First-principles data

Calculations on hexagonal SnAlTi₆ in P-6m2 with DFT-r2SCAN yield a stiffness coefficient c11 of 170 GPa, a stiffness coefficient c12 of 131 GPa, a stiffness coefficient c13 of 66.8 GPa, a stiffness coefficient c33 of 245 GPa and a stiffness coefficient c44 of 51.1 GPa. Calculations on BaAgF4 in C2/c with DFT-r2SCAN yield a stiffness coefficient c11 of 24.6 GPa, a stiffness coefficient c12 of 24.2 GPa, a stiffness coefficient c13 of 27.8 GPa, a stiffness coefficient c22 of 66.3 GPa, a stiffness coefficient c23 of 38.4 GPa and a stiffness coefficient c33 of 66.9 GPa. Calculations on rhombohedral Ir₃Y₂Si in R-3m with DFT-r2SCAN yield a stiffness coefficient c11 of 334 GPa, a stiffness coefficient c12 of 107 GPa, a stiffness coefficient c13 of 120 GPa, a stiffness coefficient c33 of 327 GPa, a stiffness coefficient c44 of 43.6 GPa and a stiffness coefficient c14 of 0.5 GPa. With DFT-r2SCAN, we obtain for tetragonal ZnTiLa₂Sb₂O₂ in P-4m2 a stiffness coefficient c11 of 129 GPa, a stiffness coefficient c12 of 42.1 GPa, a stiffness coefficient c13 of 48.7 GPa, a stiffness coefficient c33 of 88.7 GPa, a stiffness coefficient c44 of 31.9 GPa and a stiffness coefficient c66 of 42.4 GPa.